r2SCAN meta-GGA gives tetragonal Fe$_5$GaP (space group P4/mmm) a resistivity times mean free path along worst axis of 31.8 ×10⁻¹⁶ Ω m².
r2SCAN meta-GGA gives orthorhombic HfNiAl$_4$ (space group Cmcm) a resistivity times mean free path along worst axis of 25.4 ×10⁻¹⁶ Ω m².
r2SCAN meta-GGA gives tetragonal Sr$_2$CaRh$_4$As$_3$ (space group P$\bar{4}$m2) a resistivity times mean free path along worst axis of 32.1 ×10⁻¹⁶ Ω m².
r2SCAN meta-GGA predicts that PtCuAu14 (space group Amm2) has a resistivity times mean free path along worst axis of 13.3 ×10⁻¹⁶ Ω m².
r2SCAN+rVV10 predicts that monoclinic La$_6$AsSe$_2$S$_3$ (space group C2/m) has a resistivity times mean free path along worst axis of 26.1 ×10⁻¹⁶ Ω m².
r2SCAN meta-GGA gives orthorhombic Sc$_6$Co$_5$Pd (space group Cmmm) a resistivity times mean free path along worst axis of 16.3 ×10⁻¹⁶ Ω m² and a spin polarisation of current of 62 %.
r2SCAN meta-GGA gives rhombohedral Eu$_3$Pt$_2$ (space group R$\bar{3}$) a resistivity times mean free path along worst axis of 46.3 ×10⁻¹⁶ Ω m² and a spin polarisation of current of -47 %.
r2SCAN meta-GGA gives Ta4FeC2 (space group Cmcm) a resistivity times mean free path along worst axis of 26.0 ×10⁻¹⁶ Ω m² and a spin polarisation of current of 11 %.
r2SCAN meta-GGA predicts that triclinic Mg$_7$Ga$_2$Al$_2$ (space group P$\bar{1}$) has a resistivity times mean free path along worst axis of 17.1 ×10⁻¹⁶ Ω m².
r2SCAN meta-GGA gives hexagonal YCuAu (space group P$\bar{6}$m2) a resistivity times mean free path along worst axis of 16.7 ×10⁻¹⁶ Ω m².
r2SCAN meta-GGA predicts that monoclinic ScHf$_2$Zr$_3$N$_6$ (space group C2/m) has a resistivity times mean free path along worst axis of 12.8 ×10⁻¹⁶ Ω m².
r2SCAN meta-GGA gives monoclinic Sc$_2$TiTaN$_4$ (space group P2/m) a resistivity times mean free path along worst axis of 11.9 ×10⁻¹⁶ Ω m².